Calculated properties

Al incorporated on the B sublattice (Al_B) (site 3 of 3) in BeB2C2 [Pmmn] (1 in every 16 substituted) was studied in r²SCAN, where its substitution energy equals 3.85 eV. Bi incorporated on the Ti sublattice (Bi_Ti) in Cr3Si-type Ti3Pt (1 in every 24 substituted) was studied in GGA-PBEsol, where its substitution energy equals 1.10 eV. Fe incorporated on the Cu sublattice (Fe_Cu) in Nb4Cu3 [Cmmm] (1 in every 12 substituted) was studied in GGA-PBEsol, where its substitution energy equals -0.08 eV. Within PET-OMat-S (machine-learned potential), Mo incorporated on the Ta sublattice (Mo_Ta) in TaZnAl2 [P4/mmm] (1 in every 8 substituted) is found to have a substitution energy of 0.32 eV. Sb incorporated on the Se sublattice (Sb_Se) (site 5 of 7) in W3MoSe7Te [Pm] (1 in every 28 substituted) was studied in SG4 (remark: doubtful: it includes the strain energy of another functional's geometry), where its substitution energy equals 2.17 eV. Within HSE, vanadium incorporated on the Au sublattice in purple plague (AuAl2) (1 in every 8 substituted) (remark: doubtful) is found to have a substitution energy of 3.06 eV. Mo incorporated on the Ag sublattice (Mo_Ag) in Ag2CdGeS4 [Pmn21] (1 in every 8 substituted) was studied in HSE (remark: doubtful: it includes the strain energy of another functional's geometry), where its substitution energy equals 2.64 eV. Mo incorporated on the Ta sublattice (Mo_Ta) (site 1 of 3) in a sheet of Ta5S8 (1 in every 10 substituted) was studied in vdW-DF2 (remark: doubtful: it includes the strain energy of another functional's geometry), where its substitution energy equals 0.52 eV. N substituting for O (site 1 of 5) in NaBaScSi2O7 [P21/m] (1 in 14) was studied in SCAN+rVV10 (remark: doubtful: it includes the strain energy of another functional's geometry), where its substitution energy equals 4.94 eV. Te incorporated on the Sn sublattice (Te_Sn) in chalcopyrite CdSnAs2 (1 in every 8 substituted) was studied in HSE (remark: doubtful: it includes the strain energy of another functional's geometry), where its substitution energy equals 2.26 eV. Within HSE, vanadium incorporated on the Mn sublattice in CrMnAs [P4/nmm] (1 in every 8 substituted) is found to have a substitution energy of -0.41 eV. Au incorporated on the W sublattice (Au_W) in C40 WSi2 (1 in every 9 substituted) was studied in GGA-PBEsol, where its substitution energy equals 3.95 eV. Se incorporated on the P sublattice (Se_P) in MnFe4B2P [Fmmm] (1 in every 4 substituted) was studied in PET-OMat-S (machine-learned potential), where its substitution energy equals 2.13 eV. Ru incorporated on the Ir sublattice (Ru_Ir) (next to 6 Ir, 4 Mg and 4 Zr) in MgZr2Ir3 [P4/mmm] (1 in every 12 substituted) was studied in GGA-PBEsol, where its substitution energy equals 0.39 eV. Cl incorporated on the O sublattice (Cl_O) (site 2 of 3) in NaLi2AsO4 [Pmn21] (1 in every 16 substituted) was studied in r2SCAN+D3(BJ) (remark: doubtful: it includes the strain energy of another functional's geometry), where its substitution energy equals 2.95 eV. La incorporated on the Sr sublattice (La_Sr) in SrMg2InSn [I4mm] (1 in every 9 substituted) was studied in r2SCAN+SOC (remark: doubtful: it includes the strain energy of another functional's geometry), where its substitution energy equals -0.10 eV. Within PET-OMat-S (machine-learned potential), In incorporated on the Au sublattice (In_Au) (14-fold site) in Ca3Au4Sn [R-3m] (1 in every 16 substituted) is found to have a substitution energy of 0.82 eV. Within r²SCAN, Sb substituting for Mg in MgZn5SeTe5 [P3m1] (1 in 4) is found to have a substitution energy of 4.33 eV. Within MACE-MPA-0 (machine-learned potential), Cu incorporated on the Pd sublattice (Cu_Pd) in Sc4RhPd2Ga [R-3m] (1 in every 8 substituted) is found to have a substitution energy of 1.15 eV. Within GGA-PBEsol, W substituting for Zn in wurtzite ZnSe [P63mc] (1 in 18) is found to have a substitution energy of 5.08 eV. In incorporated on the Si sublattice (In_Si) in SrAg2SiTe4 [I222] (1 in every 4 substituted) was studied in HSE (remark: doubtful: it includes the strain energy of another functional's geometry), where its substitution energy equals -0.34 eV. Ga incorporated on the In sublattice (Ga_In) in Hf3Rh2In3 [P31m] (1 in every 18 substituted) was studied in GGA-PBEsol, where its substitution energy equals -0.19 eV. Vanadium incorporated on the Pt sublattice in tetragonal PtS (1 in every 16 substituted) was studied in MACE-MPA-0 (machine-learned potential), where its substitution energy equals 0.48 eV. Co incorporated on the Ga sublattice (Co_Ga) in V2GaC MAX phase (1 in every 8 substituted) was studied in GGA-PBEsol, where its substitution energy equals 1.28 eV. Pt substituting for Ni (next to 12 Ni) in Ni7Sn [Fm-3m] (1 in 28) was studied in LDA (remark: doubtful: it includes the strain energy of another functional's geometry), where its substitution energy equals -0.73 eV. B incorporated on the C sublattice (B_C) in Si3CGe2 [C2221] (1 in every 4 substituted) was studied in GGA-PBEsol, where its substitution energy equals -0.04 eV. Vanadium incorporated on the Zr sublattice in ZrSnS4 [P21] (1 in every 4 substituted) was studied in HSE (remark: doubtful: it includes the strain energy of another functional's geometry), where its substitution energy equals 2.63 eV. Within N12, S incorporated on the Cl sublattice (S_Cl) in a sheet of TeAsCl (1 in every 12 substituted) (remark: doubtful: it includes the strain energy of another functional's geometry) is found to have a substitution energy of 1.63 eV. Within r²SCAN, Al incorporated on the Si sublattice (Al_Si) (4-fold site) in Sr2Zn4GeSi3 [P-4m2] (1 in every 12 substituted) is found to have a substitution energy of -0.21 eV. Hg incorporated on the Ga sublattice (Hg_Ga) in D03 Fe3Ga [Fm-3m] (1 in every 8 substituted) was studied in r²SCAN, where its substitution energy equals 1.87 eV. Se substituting for P in La2Pd5P2 [P4/mmm] (1 in 8) was studied in r²SCAN, where its substitution energy equals 0.34 eV. Within r²SCAN, Ni incorporated on the Cu sublattice (Ni_Cu) in Au4CuSn3 [P-6m2] (1 in every 4 substituted) is found to have a substitution energy of 0.61 eV.